Computed values

With r2SCAN meta-GGA, we obtain for NpLaSr2O6 (P2_1/c, monoclinic) a Np spin moment magnitude (with SOC) of 1.68 μ_B. With r2SCAN meta-GGA, we obtain for AgPtPd2 (R-3m, rhombohedral) a Pd spin moment magnitude (with SOC) of 0.15 μ_B, a Pt spin moment magnitude (with SOC) of 0.17 μ_B and a net spin moment with SOC of 0.45 μB per formula unit. Calculations on RuCrAcO6 (C2, monoclinic) with r2SCAN+U yield a Cr spin moment magnitude (with SOC) of 1.75 μ_B and a Ru spin moment magnitude (with SOC) of 1.49 μ_B. Calculations on MnNi12Sn3 (P4/mmm) with r2SCAN meta-GGA yield a Mn spin moment magnitude (with SOC) of 3.60 μ_B and a net spin moment with SOC of 6.76 μB per formula unit. Calculations on MgMnTaO6 (P42nm) with r2SCAN+U yield a Mn spin moment magnitude (with SOC) of 2.52 μ_B and a net spin moment with SOC of 2.00 μB per formula unit. With r2SCAN+U, we obtain for LiAc2FeO6 (Fm-3m) a Fe spin moment magnitude (with SOC) of 2.66 μ_B. With r2SCAN meta-GGA, we obtain for Ba2CmO4 (Pbam, orthorhombic) a magnitude of the Cm spin magnetic moment with spin-orbit coupling of 5.30 μ_B. Calculations on IrNiCo (Imm2, orthorhombic) with r2SCAN meta-GGA yield a Co spin moment magnitude (with SOC) of 2.06 μ_B, a Ni spin moment magnitude (with SOC) of 0.75 μ_B, an Ir spin moment magnitude (with SOC) of 0.66 μ_B and a net spin moment with SOC of 3.30 μB per formula unit. With r2SCAN meta-GGA, we obtain for NpUAc2O8 (P-1, triclinic) a U spin moment magnitude (with SOC) of 0.81 μ_B, a Np spin moment magnitude (with SOC) of 1.71 μ_B and a net spin moment with SOC of 2.82 μB per formula unit. With r2SCAN+U, we obtain for Tl3Pu2Br8 (C2/m) a Pu spin moment magnitude (with SOC) of 5.03 μ_B and a net spin moment with SOC of 10.73 μB per formula unit. With r2SCAN+U, we obtain for PuInNa2Br8 (P2/m, monoclinic) a Pu spin moment magnitude (with SOC) of 4.63 μ_B. With r2SCAN+U, we obtain for Pu3CuRb2O12 (P-1, triclinic) a Cu spin moment magnitude (with SOC) of 0.59 μ_B and a net spin moment with SOC of 2.87 μB per formula unit.